gas-phase dissociative electron attachment e⁻ + GeH3(iPr) → GeH3⁻ + iPr by B2GP-PLYP-D3(BJ)//ωB97X-D3(BJ) (remark: not checked against measurements) -> 0 K thermochemical threshold energy 1.50 eV
gas-phase dissociative ionization e⁻ + Ga(dmae) → Ga + dmae⁺ (rearranged) + 2 e⁻, dmae: 2-dimethylaminoethoxo by CCSD(T)//ωB97X-D3(BJ) (remark: not checked against measurements) -> 0 K thermochemical threshold energy 9.31 eV
the gas-phase ion-pair formation e⁻ + RuH(PF3)4 → Ru(PF3)4⁺ + H⁻ + e⁻ by B2GP-PLYP-D3(BJ)//ωB97X-D3(BJ) (remark: not checked against measurements) -> 0 K thermochemical threshold energy 9.89 eV
gas-phase electron-impact dissociative ionization In(OH2) + e⁻ → In⁺ + H2O + 2e⁻ by B2GP-PLYP-D3(BJ)//ωB97X-D3(BJ) (remark: not checked against measurements) -> 0 K thermochemical threshold energy 5.86 eV
dissociative electron capture by gaseous B(SiH3)Cl2 to give B(SiH3)Cl + Cl⁻ by CCSD(T)//ωB97X-D3(BJ) (remark: not checked against measurements) -> 0 K thermochemical threshold energy 1.50 eV
gas-phase dissociative ionization e⁻ + SiEtF2 → SiEtF⁺ + F + 2 e⁻ by ωB97M-V//ωB97X-D3(BJ) (remark: not checked against measurements) -> 0 K thermochemical threshold energy 13.56 eV
the gas-phase ion-pair formation e⁻ + iPrCpH → iPrCp⁺ (rearranged) + H⁻ + e⁻, parent molecule: 1-isopropylcyclopentadiene by r²SCAN-D4//ωB97X-D3(BJ) (remark: not checked against measurements) -> 0 K thermochemical threshold energy 9.57 eV
formation of the RhCl⁺/OH⁻ ion pair in electron collisions with free RhCl(OH) molecules by CCSD(T)//ωB97X-D3(BJ) (remark: not checked against measurements) -> 0 K thermochemical threshold energy 10.25 eV
the gas-phase dissociative electron attachment e⁻ + Zn(GeH3)Cl → ZnCl + GeH3⁻ by B2GP-PLYP-D3(BJ)//ωB97X-D3(BJ) (remark: not checked against measurements) -> 0 K thermochemical threshold energy 1.45 eV
gas-phase dissociative ionization e⁻ + ZrCl3(OEt) → ZrCl3 + OEt⁺ (rearranged) + 2 e⁻ by ωB97M-V//ωB97X-D3(BJ) (remark: not checked against measurements) -> 0 K thermochemical threshold energy 11.22 eV
dissociative electron capture by gaseous SiH(NH2) to give Si(NH2) + H⁻ by ωB97M-V//ωB97X-D3(BJ) (remark: not checked against measurements) -> 0 K thermochemical threshold energy 2.48 eV
dissociation of gas-phase BCl(NH3) on electron capture into neutral Cl and a loose fragment complex of overall formula B(NH3)⁻ by PBE0-D3(BJ)//ωB97X-D3(BJ) (remark: not checked against measurements) -> 0 K thermochemical threshold energy 1.44 eV
gas-phase dissociative electron attachment e⁻ + Ir(acac)(cod) → Ir(cod) + acac⁻, acac: acetylacetonato, cod: 1,5-cyclooctadiene by r²SCAN-D4//ωB97X-D3(BJ) (remark: not checked against measurements) -> 0 K thermochemical threshold energy 2.44 eV
the gas-phase dissociative ionization e⁻ + TiF3Cl → TiF3⁺ + Cl + 2 e⁻ by B2GP-PLYP-D3(BJ)//ωB97X-D3(BJ) (remark: not checked against measurements) -> 0 K thermochemical threshold energy 13.42 eV
dissociative (e,2e) ionization of gas-phase ZnH(CF3) to CF3⁺ and neutral ZnH by PBE0-D3(BJ)//ωB97X-D3(BJ) (remark: not checked against measurements) -> 0 K thermochemical threshold energy 12.04 eV
gas-phase EI fragmentation pathway SeOF + e⁻ → SeO + F⁺ + 2e⁻ by PBE0-D3(BJ)//ωB97X-D3(BJ) (remark: not checked against measurements) -> 0 K thermochemical threshold energy 20.79 eV
process SbCl(g) + e⁻ → Sb(g) + Cl⁺(g) + 2e⁻ by ωB97M-V//ωB97X-D3(BJ) (remark: not checked against measurements) -> 0 K thermochemical threshold energy 16.14 eV
electron-impact ion-pair formation from gas-phase HfCl4(CO) producing HfCl4⁻ and CO⁺ by ωB97M-V//ωB97X-D3(BJ) (remark: not checked against measurements) -> 0 K thermochemical threshold energy 13.27 eV
the gas-phase dissociative ionization e⁻ + Ir(C2H4) → Ir + C2H4⁺ + 2 e⁻ by CCSD(T)//ωB97X-D3(BJ) (remark: not checked against measurements; includes a large, rough spin-orbit shift) -> 0 K thermochemical threshold energy 12.50 eV
gas-phase EI fragmentation pathway CoCl(NH2) + e⁻ → Co(NH2) + Cl⁺ + 2e⁻ by r²SCAN-D4//ωB97X-D3(BJ) (remark: not checked against measurements; an electronic state is unsure) -> 0 K thermochemical threshold energy 17.61 eV
reaction Ti(NH2)(g) + e⁻ → Ti⁺(g) + NH2⁻(g) + e⁻ by PBE0-D3(BJ)//ωB97X-D3(BJ) (remark: not checked against measurements) -> 0 K thermochemical threshold energy 9.51 eV
gas-phase dissociative ionization e⁻ + RuCp(CO) → RuCp⁺ + CO + 2 e⁻ by B2GP-PLYP-D3(BJ)//ωB97X-D3(BJ) (remark: not checked against measurements) -> 0 K thermochemical threshold energy 8.08 eV
gas-phase dissociative ionization e⁻ + Sn(iPr)(NMe2)3 → Sn(iPr)(NMe2)2⁺ + NMe2 + 2 e⁻ by PBE0-D3(BJ)//ωB97X-D3(BJ) (remark: not checked against measurements) -> 0 K thermochemical threshold energy 8.29 eV
gas-phase dissociative ionization e⁻ + Si(NEtMe)(OMe)2 → Si(OMe)2⁺ + NEtMe + 2 e⁻ by B2GP-PLYP-D3(BJ)//ωB97X-D3(BJ) (remark: not checked against measurements) -> 0 K thermochemical threshold energy 10.37 eV